First-principles data

RhTiAs (#62) by r2SCAN -> E_f -0.96 eV atom⁻¹
orthorhombic MoO3 (100) on a TiO2 (110) [P42/mnm] substrate by r2SCAN+rVV10 with HSE06 band edges -> valence band offset (MoO3 relative to TiO2) -1.45 eV, conduction band offset (MoO3 relative to TiO2) -1.62 eV
interface between TaSi2 and Ge (100) by r2SCAN -> specific interfacial energy 1.58 J/m²
Ta4CuNa3O12 (#115), (100) surface plane by r2SCAN -> ionisation energy 3.46 eV